{"formula": "interface of β-Ga2O3 with β-(Al0.75Ga0.25)2O3, strained to β-Al0.5Ga1.5O3 (001)", "xc": "a dielectric-dependent hybrid with spin–orbit coupling", "remark": "this method failed a lab check: barrier for holes", "barrier height for holes going from β-Ga2O3 to β-(Al0.75Ga0.25)2O3 [eV]": 0.286}
{"formula": "PdCu3(100) deposited on rhombohedral alumina(11-23)", "xc": "r2SCAN+rVV10", "remark": "this method failed a lab check: work of separation", "work of separation per unit area [J/m²]": 1.66}
{"formula": "bismuth iridate (100) deposited on MgAu(100)", "xc": "r2SCAN+rVV10", "work of separation per unit area [J/m²]": 3.61, "shortest interatomic distance across the interface [Å]": 1.93, "Φ(Bi2Ir2O7) − Φ(MgAu) [eV]": 1.58}
{"formula": "iron(110) deposited on δ-MoN-structured molybdenum mononitride (10−11)", "xc": "r2SCAN+rVV10", "interface separation energy [J/m²]": 3.96, "W_ad (capped at 2γ_metal) [J/m²]": 3.96, "contact angle θ [degrees]": 66.8, "interfacial separation [Å]": 1.75}
{"formula": "Fm-3m Co2MnSi(110) on Fm-3m KH(110)", "xc": "r2SCAN+rVV10 with HSE06 band edges", "remark": "this method failed a lab check: a barrier's change between two metals on one substrate", "Φ_Bn [eV]": 0.440, "Φ_Bp [eV]": 4.07}
{"formula": "dimolybdenum nitride (001) deposited on aluminum phosphide (110)", "xc": "r2SCAN+rVV10", "shortest interatomic distance across the interface [Å]": 1.96, "dipole potential step across the interface [eV]": -1.09}
{"formula": "monoclinic TlIn5S6", "sg": "P21/m", "xc": "r²SCAN", "crystallographic density D_x [g/cc]": 5.23, "formation energy with respect to competing phases [meV per atom]": -6, "crystal binding energy relative to isolated atoms [eV per atom]": 3.36}
{"formula": "cubic lead titanate (100) deposited on PtGeSe(010)", "xc": "r2SCAN+rVV10", "work of separation per unit area [J/m²]": 0.492, "shortest interatomic distance across the interface [Å]": 2.78, "dipole potential step across the interface [eV]": 0.139}
{"formula": "P42/mnm Ti2N(210) on R-3m CuAlO2(01-12)", "xc": "r2SCAN+rVV10", "remark": "this method failed a lab check: work of separation", "work of separation per unit area [J/m²]": 2.18}
{"formula": "P63/mmc Zr2InN(0001) on R-3m Ba2NF(10-14)", "xc": "r2SCAN+rVV10", "shortest interatomic distance across the interface [Å]": 2.04, "dipole potential step across the interface [eV]": 3.46}
{"formula": "lead(111) deposited on scandium oxysulfide (0001)", "xc": "r2SCAN+rVV10", "shortest interatomic distance across the interface [Å]": 2.93, "dipole potential step across the interface [eV]": 0.261}
{"formula": "silver gallium sulfide (110) deposited on lithium bromide (110)", "xc": "r2SCAN+rVV10", "work of separation per unit area [J/m²]": 0.397, "shortest interatomic distance across the interface [Å]": 2.46, "dipole potential step across the interface [eV]": 0.889}
{"formula": "Fm-3m Cu(111) on R-3 Te4O9(0001)", "xc": "r2SCAN+rVV10 with HSE06 band edges", "remark": "this method failed a lab check: a barrier's change between two metals on one substrate", "Φ_Bn [eV]": 0.416, "Φ_Bp [eV]": 3.20}
{"formula": "film of Cu2CdSnTe4(001) on Sr2ZnN2(001)", "xc": "r2SCAN+rVV10 with HSE06 band edges", "barrier height for holes going from Cu2CdSnTe4 to Sr2ZnN2 [eV]": -0.157, "barrier height for electrons going from Sr2ZnN2 to Cu2CdSnTe4 [eV]": -1.27}
{"formula": "silicon(110) deposited on calcium metaniobate (010)", "xc": "r2SCAN+rVV10", "work of separation per unit area [J/m²]": 1.53, "shortest interatomic distance across the interface [Å]": 1.69, "dipole potential step across the interface [eV]": 1.31}
{"formula": "calcium manganite (010) deposited on Ba4As2O(001)", "xc": "r2SCAN+rVV10", "work of separation per unit area [J/m²]": 1.56, "shortest interatomic distance across the interface [Å]": 2.47, "dipole potential step across the interface [eV]": 2.75}
{"formula": "AlTi4N3(0001) deposited on AuZn(111)", "xc": "r2SCAN+rVV10", "work of separation per unit area [J/m²]": 3.81, "shortest interatomic distance across the interface [Å]": 2.68, "Φ(AlTi4N3) − Φ(AuZn) [eV]": 0.436}
{"formula": "film of AlInN2(010) [wurtzite (10-10)] on trigonal silica(10-10)", "xc": "r2SCAN+rVV10 with HSE06 band edges", "barrier height for holes going from AlInN2 to SiO2 [eV]": 2.41, "barrier height for electrons going from SiO2 to AlInN2 [eV]": -2.94}
{"formula": "film of cobalt aluminate (111) on tungsten disulfide (0001)", "xc": "r2SCAN+rVV10 with HSE06 band edges", "barrier height for holes going from CoAl2O4 to WS2 [eV]": -1.32, "barrier height for electrons going from WS2 to CoAl2O4 [eV]": 2.26}
{"formula": "rhombohedral Zn4SeS3", "sg": "R3m", "xc": "r²SCAN", "crystallographic density D_x [g/cc]": 4.46, "formation energy with respect to competing phases [meV per atom]": 10, "crystal binding energy relative to isolated atoms [eV per atom]": 3.10}
{"formula": "Mn2Fe3Al4", "sg": "P-3m1", "xc": "r²SCAN", "crystallographic density D_x [g/cc]": 5.44, "formation energy with respect to competing phases [meV per atom]": 49, "crystal binding energy relative to isolated atoms [eV per atom]": 4.10, "density of states at the Fermi energy [per eV per atom]": 0.50}
{"formula": "FeNi3(110) deposited on rubidium calcium fluoride (110)", "xc": "r2SCAN+rVV10", "remark": "this method failed a lab check: work of separation", "work of separation per unit area [J/m²]": 1.00}
{"formula": "bismuth oxychloride monolayer/gold(111)", "xc": "r2SCAN+rVV10", "ideal work of separation (unrelaxed) [J/m²]": 0.376, "interfacial spacing [Å]": 3.05, "work function Φ of the contact [eV]": 5.26, "vacuum level with the sheet relative to that without it [eV]": -0.476}
{"formula": "titanium nitride (100) deposited on iron monosilicide (110), coincidence cell 3", "xc": "r2SCAN+rVV10", "shortest interatomic distance across the interface [Å]": 1.84, "dipole potential step across the interface [eV]": -2.43}